First-principles data

compound	case	method	remark	result
defect complex V_O + 2 H near the heterointerface of an amorphous HfO2 film on amorphous InGaZn4O7	distance from interface 1 into the amorphous HfO2: 0.2 Å	HSE06	one site in one model; one charge is only metastable; the passivant doesn't stay bonded at the defect; the defect moves or rebonds away from this site; a nearby site is lower; a lower state of another sort isn't counted; includes a wider rearrangement of the stack; this method missed its lab check	transition level above valence band of amorphous InGaZn4O7 (+4/+2) 3.31 eV
an O vacancy near the interface of amorphous Al2O3 on amorphous InGaZn4O7	6.4 Å into the amorphous InGaZn4O7 from interface 1	r²SCAN	one site in one model; one charge is only metastable; the glass itself may hold the carrier; a lower structure may be missing; the same calculation in HSE06 missed its lab check	transition level above valence band of amorphous InGaZn4O7 (+2/+1) 1.51 eV